Within r2SCAN+rVV10, the Au_3 cluster on a 1T-SnS2 monolayer (lowest-energy isomer identified, without surface reaction) (remark: this method missed its lab check; a much lower form may have been missed; the flat form may be barely stable, or a saddle) is found to have an excess energy per atom relative to the bulk metal of 1.46 eV and a binding energy per atom relative to free atoms (positive = bound) of 2.36 eV.
Within r2SCAN on HSE06 geometries, Nb_Zr–Cl_O in monoclinic zirconium oxide (charge 0, spin 1, on the O site with 3 Zr at a mean 2.09 Å, about C1 symmetry, nucleus: Cl with 1 Nb at 2.36 Å, 2 Zr at 2.44 to 2.62 Å and 3 O at 2.65 to 2.71 Å, part of the defect, 2.36 Å from the atom with the most spin) (remark: the isotropic part lacks core polarization; in a test radical the isotropic part was over 25% off the all-electron value) is found to have a Fermi contact term for ³⁵Cl of -0.70 MHz and an anisotropic ³⁵Cl hyperfine parameter b (A∥ = a + 2b) of -0.84 MHz.
Within r²SCAN, Si_i–Bi_Si in diamond cubic elemental silicon (total magnetic moment 0 μB for q = +1 and 1 μB for q = 0, metastable configuration at q = 0) (remark: from an extrapolated curve; such values missed their lab check) is found to have a lattice relaxation energy in charge state 0, starting from the relaxed structure of charge state +1 of 0.08 eV and a Huang–Rhys factor on the q = 0 potential energy surface, starting from the q = +1 structure of 9.4.
Within LAK on r2SCAN geometries, an H atom (of a hydroxyl; nearest O at 0.984 and 1.89 Å; its O has Ga at 1.91 Å (which has 4 O), Zn at 2.02 Å (4 O)) at interstitial H (charge +1; as a hydroxyl; nearest metals Ga at 2.5 Å, Zn at 2.5 Å, Zn at 2.8 Å, Ga at 3.0 Å and Zn at 3.3 Å) in gallium zinc oxide (amorphous, 1 Ga per 2 Zn) (remark: such values missed their lab check, which had only other elements; a learned potential made the glass; includes a lasting rearrangement of the glass) is found to have a ²H QCC (C_Q) of 0.235 MHz and a quadrupolar asymmetry of 0.11.
Within HSE06 ΔSCF on r2SCAN+rVV10 geometries, a surface F atom (bonded to 2 Hf; 0.3 Å below the adsorbate-free surface's top heavy atom; one of 3 alike) beside intact adsorbed Ta(NMe2)5 on HfO2(-111) (monoclinic, fluorinated, F coverage 18.3 nm⁻²) (areal coverage of 0.76 per square nanometer) (remark: its lab check passed, but had no case like this; the surface is metastable, as it has a lower form; a bond of the surface opens) is found to have a F 1s core-level binding energy (CLBE, from the surface's pre-adsorption vacuum level, aligned to one measured peak) of 692.45 eV.
An O atom (neighbours Ga at 1.85 Å (which has 4 O), Zn at 1.99 Å (3 O), Zn at 2.07 Å (3 O), Zn at 2.10 Å (4 O); 2.45 Å from the defect) at an O vacancy (charge 0; the missing O was bonded to 1 Ga and 3 Zn; nearest metals Ga at 1.4 Å, Zn at 1.7 Å, Zn at 1.7 Å, Zn at 2.3 Å and Zn at 3.3 Å) in amorphous InGaZnO_x (In/Ga/Zn molar ratio 1/1/2) (broadening width 1 eV, energies corrected to reproduce the experimental peak in ZnO) was studied in r2SCAN with half a core hole (remark: not checked against measurements; a learned potential made the glass), where its cross-section at the top of the only O K-edge NEXAFS peak equals 1.19 Mb.
Within r2SCAN with semicore states, an O atom (bonded to 4 Zn at 1.93 to 2.03 Å) in amorphous In-Zn oxide (In:Zn = 1:5) (defect-free, quenched sample 3) (remark: such values missed their lab check; a learned potential made the glass) is found to have a ¹⁷O NMR quadrupolar coupling parameter C_Q of 2.98 MHz.
Within r2SCAN-D4/SMD//B3LYP-D4, the aqueous reaction of HF with the Si model cluster SiH3-SiH3 that cleaves its Si–Si bond (with 4 extra explicit water molecules and 1 M etchant, via an associative route) (remark: this method missed its lab check) is found to have a relative Gibbs energy of the pre-reactive complex (25 °C, separated reactants as zero) of 28.2 kJ/mol, a Gibbs energy change at 25 °C on going from the separated reactants to transition state 1 (Si-F formation accompanied by 2 H transfers) of 81.0 kJ/mol, a free energy of the adduct intermediate relative to the isolated reactants at 25 °C of 75.1 kJ/mol and a product-complex free energy at 25 °C, referenced to the free reactants of -45.2 kJ/mol.
wurtzite CdSe (P63mc) with Ga on 6.25% of the Cd sites (1.1×10²¹ cm⁻³) (periodic array of neutral dopants, at the undoped r2SCAN+rVV10 lattice, no spin-orbit coupling) was studied in TASK on r2SCAN geometries (remark: not checked against measurements), where its calculated Eg (undoped host) equals 2.102 eV.
Within DD-PBE0 on HSE06 geometries, Os on Ga's site in wurtzite GaN (P63mc) (charge +3, spin 1, about C3v symmetry, nucleus: Os with 4 N at 1.86 to 1.88 Å, part of the defect and with the most spin) is found to have an atomic spin population (Voronoi partitioning) of 1.080 electrons.
Within r2SCAN+rVV10//rev-vdW-DF2, CHOH adsorbed on Ru(10-15) precovered with 1.2 dmpd per nm² (1.69 nm² cell, dmpd: 2,4-dimethylpentadienyl) (remark: the same calculation in rev-vdW-DF2 missed its lab check on clean surfaces) is found to have a reaction energy to form it from the gases CH4, H2O and H2 of 0.84 eV.
Within r2SCAN+rVV10, the reaction Si-N + CH3OH → Si-OCH3 + H-N of one molecule with one Si-N bond in non-crystalline Si2N2O (at one 1.69 Å bond picked as typical, with the attacked Si bonded to 1 O and 3 N, and the leaving N to 3 Si at angles of 90° and 156° to the bond, before the molecule comes) (remark: a learned potential made the glass) is found to have a Bader atomic charge Q of the attacked silicon centre of 3.15 e and an atoms-in-molecules (AIM) net charge of the leaving nitrogen of -2.32 e.
Within PBEsol, Pca2₁ Hf0.5Zr0.5O2 with Sr on 6.25% and Nb on 12.5% of the cation sites (fully relaxed (zero stress), one Hf13Zr13Nb4Sr2O64 SQS realization, single ferroelectric domain, Voigt axes 1 ∥ long lattice vector and 3 ∥ P counted from fluorite) (remark: not checked against measurements) is found to have a piezoelectric strain coefficient d33 of -0.6 pm/V, a piezoelectric strain coefficient d31 of -4.6 pm/V, a piezoelectric strain coefficient d32 of -4.0 pm/V, a piezoelectric strain coefficient d15 of -2.1 pm/V, a piezoelectric strain coefficient d24 of 14.6 pm/V and an effective d33,f of a film clamped by its substrate, along c of -3.23 pm/V.
Within HSE06-D3(BJ)//r2SCAN+rVV10, the reaction H2Se(g) → SeH* + H* (dissociative adsorption; SeH goes to the Ga atom and H to the Sb atom) at two bonded surface atoms (bare Ga and bare Sb) on clean GaSb(110) (1.58 nm² cell) (remark: r2SCAN+rVV10 missed its lab check on barriers) is found to have an activation energy from the adsorbed state of 0.91 eV, a transition state energy with respect to the isolated reactants of -0.06 eV and an Ea,rev of 1.06 eV.
Within r²SCAN, an In atom (bonded to 4 O; 3.92 Å from the defect) at an O vacancy holding one H (charge +1; as H on metal; the missing O was bonded to 3 In; nearest metals In at 1.9 Å, In at 2.3 Å, In at 2.6 Å, Zn at 3.3 Å and Zn at 3.3 Å) in amorphous In-Zn oxide (In:Zn = 1:1) (remark: such values missed their lab check, which had only other elements; a learned potential made the glass; includes a lasting rearrangement of the glass) is found to have a quadrupole coupling constant C_Q of ¹¹⁵In of 361 MHz and a quadrupolar asymmetry of 0.81.
a trivalent silicon defect bonded to three oxygen atoms near the interface of SiO2 on the polar faces of 4H-SiC (4.6 Å into the amorphous SiO2 from interface 1, the Si face, (0001), of 4H-SiC against SiO2, total charge 0, reaction: Si-H + H2S → Si-SH + H2) was studied in r2SCAN+rVV10 + transition-state theory with a kT/h prefactor (remark: one path at one site in one model; an end point may not be fully relaxed; not checked against measurements), where its order of magnitude, log10(k/s⁻¹), of the forward rate with zero-point vibrational energy correction at 125 °C equals -11.0 and its order of magnitude, log10(k/s⁻¹), of the forward rate with zero-point vibrational energy correction at 400 °C equals -1.0.
Within HSE06, B on Al's site next to Zr on Al's site in wurtzite AlN (P63mc) (charge 0, spin 1/2, about C1 symmetry, nucleus: Al with 4 N at 1.89 to 1.91 Å, 5.31 Å from the atom with the most spin) (remark: the isotropic part lacks core polarization) is found to have a smallest-magnitude principal value of the ²⁷Al hyperfine tensor of 12.2 MHz, an intermediate-magnitude principal value of the ²⁷Al hyperfine tensor of 12.2 MHz and a largest-magnitude principal value of the ²⁷Al hyperfine tensor of 14.4 MHz.
O vacancy with added Cl near the amorphous La2O3/amorphous SiO2 interface (0.5 Å from interface 1 on the amorphous La2O3 side) was studied in r²SCAN (remark: one site in one model; a metastable level in HSE06; includes a wider rearrangement of the stack; its depth differs with its charge; the same calculation in HSE06 missed its lab check), where its +1/0 CTL referenced to the VBM of amorphous La2O3 equals 2.63 eV and its 0/-1 CTL referenced to the VBM of amorphous La2O3 equals 2.23 eV.
Within r2SCAN ΔSCF on r2SCAN+rVV10 geometries, an O atom (in a molecule with no bond to the surface; bonded to C; accepting 2 H bonds from O) of intact adsorbed EtCOOH on hydroxylated α-Al2O3(0001) termination with 15.3 μ-OH/nm² (areal coverage of 0.73 per square nanometer) is found to have an O 1s core-level binding energy (CLBE, from the surface's pre-adsorption vacuum level, aligned to one measured peak) of 536.56 eV, an O 1s core-level shift with respect to the substrate line of 2.32 eV, an O 1s initial-state shift vs. the substrate line of 1.63 eV and a screening component of the substrate-referenced oxygen 1s binding-energy shift of 0.69 eV.
Within DD-PBE0 on HSE06 geometries, Al on C's site next to Mg on C's site in C (Fd-3m) (charge +1, spin 1, about C3v symmetry, nucleus: Al with 9 C at 1.78 to 2.11 Å and 1 Mg at 2.12 Å, part of the defect, 3.63 Å from the atom with the most spin) (remark: the isotropic part lacks core polarization) is found to have a ²⁷Al isotropic hyperfine coupling constant of -4.61 MHz and an axial part b of the aluminum-27 hyperfine interaction (A∥ = A_iso + 2b) of -0.01 MHz.
Within DD-r2SCAN, Ti_Ga–Be_Ga in β-gallia (lowest formation energy configuration for each q) (remark: not checked against measurements) is found to have an algebraically smallest eigenvalue of Pij, the elastic dipole tensor, in the 0 charge state (positive if the crystal expands) of -9.5 eV, an intermediate principal elastic dipole component, charge 0 (sign convention: positive = expansive) of -7.4 eV and a largest principal value of the elastic dipole tensor in charge state 0 (positive for lattice expansion) of -6.0 eV.
Vacancy-mediated migration of La in cubic aluminium (Fm-3m) (substituting for Al, as a complex with a vacant Al site) was studied in r²SCAN (remark: not checked against measurements), where its Em (3D) equals 0.82 eV, its maximum saddle-point energy of the dopant-moving jumps, with the lowest dopant–vacancy pair as zero equals 0.06 eV and its vacancy–solute binding energy, positive for attraction equals 0.72 eV.
CH3OH on Mo(110) with 6.2 preadsorbed I atoms per nm² (A = 1.12 nm²) was studied in rev-vdW-DF2 (remark: this method missed its lab check on clean surfaces), where its adsorption energy E_ads (negative = bound) equals -0.52 eV and its ΔE_ads relative to the clean surface (positive = weaker adsorption) equals 0.32 eV.
the reaction Al(N(CH3)2)3* → Al(N(CH3)2)2* + N(CH3)2* on Al-terminated θ-CuAl2(001) precovered with 6.6 I per nm² (A = 1.83 nm²) was studied in harmonic transition-state theory on rev-vdW-DF2 (remark: this method missed its lab check on clean surfaces' barriers; the surface itself rearranges; only an estimate, as no saddle converged; may be too fast, as any rise to the separated fragments isn't counted; further bonds break past the saddle), where its log10 of the rate constant of the forward reaction in s⁻¹ at 200 °C equals -27.6, its log10 of the rate constant of the forward reaction in s⁻¹ at 300 °C equals -20.4, its log10 of the rate constant of the forward reaction in s⁻¹ at 400 °C equals -15.4 and its log₁₀ of the reaction probability per gas-surface collision at 300 °C, without blocking by the layer equals -31.4.